First-principles data

DFT-PBE gives B2 nickel monoaluminide in Pm-3m (at 8 GPa) a density of states within about 0.2 eV of the Fermi energy of 0.406 states/eV per atom, a mean Fermi speed of 7.447 10⁵ m/s, a free-carrier plasma energy averaged over all directions of 7.394 eV and an orientation-averaged ρλ product of 7.068 10⁻¹⁶ Ω m².

rev-vdW-DF2 predicts that Pb<sub>3</sub>C<sub>5</sub> in Cm has a density of states within about 0.2 eV of the Fermi energy of 0.225 states/eV per atom.

DFT-PBE predicts that PdAu in R-3m (+0.75% biaxial strain in the (0001) plane) has a density of states within about 0.2 eV of the Fermi energy of 0.640 states/eV per atom and a mean Fermi speed of 5.104 10⁵ m/s.

DFT-PBEsol gives Nb<sub>2</sub>TiRe in P2/m (-2.4% biaxial strain in the (001) plane) a density of states within about 0.2 eV of the Fermi energy of 1.075 states/eV per atom, a total energy per atom referenced to zero strain of 17.10 meV/atom and a direction-averaged in-plane stress σ<sub>ip</sub> (positive for tension) of -6.512 GPa.

DFT-PBE gives Sr<sub>2</sub>ZrRuO<sub>6</sub> in I4/m (at 1.5 GPa) a density of states within about 0.2 eV of the Fermi energy of 0.247 states/eV per atom, a degree of spin polarisation around E<sub>F</sub> of -98.24 % and a highest spin moment of any atom of 1.458 μB.

optB88-vdW predicts that a nanosheet of vanadium(IV) selenide (-1% uniaxial strain along a shortest lattice vector) (remark: not the ground state; doubtful) has a density of states within about 0.2 eV of the Fermi energy of 0.710 states/eV per atom, a degree of spin polarisation around E<sub>F</sub> of -13.77 % and a highest spin moment of any atom of 0.305 μB.

DFT (LDA) predicts that TaWAl<sub>6</sub> in C2/m has a density of states within about 0.2 eV of the Fermi energy of 0.405 states/eV per atom.

WC gives TaMo<sub>2</sub> in I4/mmm a density of states within about 0.2 eV of the Fermi energy of 0.422 states/eV per atom and a mean Fermi speed of 7.956 10⁵ m/s.